Simulation summary

Task: estimate the HISS result for a Si dangling bond (backed by three Si, a centre of the Pb family) near the interface of SiO2 on Si(110) (0.9 Å into the Si from interface 1, total charge 0, reaction: Si• + H2 → Si-H + H) (remark: one path at one site in one model; the released atom ends up bonded, not free; the same calculation in HSE06 missed its lab check).
Answer: forward barrier 0.94 eV, reverse barrier 0.82 eV and reaction energy (final less initial state) 0.12 eV

Q: What does HISS give for an In dangling bond with two As and one O back bonds near the interface between HfO<sub>2</sub> and In-terminated InAs(001) (0.3 Å into the InAs from interface 1, the upper cation-terminated (001) face of InAs against HfO2, total charge 0, reaction: In• + HF → In-F + H) (remark: one path at one site in one model; the start was held apart, and is no minimum; the released atom ends up bonded, not free; the path dips below its start; not checked against measurements)?
A: The forward barrier is 0.46 eV and the reaction energy (final less initial state) is -0.49 eV.

Q: What does r2SCAN+rVV10 give for a near-interface C dangling bond with three Si back-bonds at SiO<sub>2</sub>/4H-SiC(11-20) (0.8 Å into the 4H-SiC from interface 1, total charge 0, reaction: C• + H2 → C-H + H) (remark: one path at one site in one model; the same calculation in HSE06 missed its lab check)?
A: The forward barrier is 0.34 eV, the reverse barrier is 0.37 eV and the reaction energy (final less initial state) is -0.03 eV.

Q: What does HSE give for a vacant O site near the interface of orthorhombic-phase Hf<sub>0.5</sub>Zr<sub>0.5</sub>O<sub>2</sub>(100) on amorphous SiO<sub>2</sub> (1.8 Å into the orthorhombic Hf0.5Zr0.5O2 from interface 2, total charge +1, reaction: H in the O vacancy → the vacancy + H on a nearby anion) (remark: one path at one site in one model; an end point may not be fully relaxed; may include a change elsewhere in the stack; the path dips below its start; not checked against measurements)?
A: The forward barrier is 2.09 eV and the reaction energy (final less initial state) is 1.11 eV.

Q: What does HISS give for three-coordinated Si defect (2 × Si, 1 × O neighbors) near the interface of Si(001) with HfSiO<sub>4</sub> (0.6 Å into the Si from interface 2, the lower (001) face of Si against HfSiO4, total charge +1, reaction: Si-H + H in a bond of the channel → bare Si + H2) (remark: one path at one site in one model; the same calculation in HSE06 missed its lab check)?
A: The forward barrier is 2.00 eV, the reverse barrier is 1.05 eV and the reaction energy (final less initial state) is 0.95 eV.

Q: What does r²SCAN give for a dangling bond on an N atom bonded to two Ga and one Al, near Si<sub>3</sub>N<sub>4</sub>/polar-Al<sub>0.25</sub>Ga<sub>0.75</sub>N interfaces (0.8 Å into the Al0.25Ga0.75N from interface 2, the N face, (000-1), of Al0.25Ga0.75N against Si3N4, total charge +1, reaction: N-H + H on an anion → bare N + H2) (remark: one path at one site in one model; an end point may not be fully relaxed; the path dips below its start; more than one step, with one saddle converged; a lower spin state wasn't relaxed; not checked against measurements)?
A: The forward barrier is 5.42 eV.

Task: estimate the HISS result for V_O defect in the interface region of a-HfO<sub>2</sub> on a-InGaZn<sub>4</sub>O<sub>7</sub> (5.4 Å into the amorphous HfO2 from interface 1, total charge +1, reaction: H in the O vacancy → the vacancy + H on a nearby anion) (remark: one path at one site in one model; not checked against measurements).
Answer: forward barrier 2.34 eV, reverse barrier 0.57 eV and reaction energy (final less initial state) 1.78 eV

Task: estimate the r2SCAN+rVV10 result for a regular Si-O bond near the interface of HfO2/SiO2 on Si0.75Ge0.25(001) strained to Si (0.5 Å into the amorphous SiO2 from interface 1, the upper (001) face of Si0.75Ge0.25 against SiO2, total charge 0, reaction: Si-O + NH3 → Si-NH2 + H-O) (remark: one path at one site in one model; not checked against measurements).
Answer: forward barrier 3.11 eV